crystal	space group	functional	volume per atom [Å3/atom]
Cl5K3Mn	I4/mcm	r2SCAN+U+rVV10	27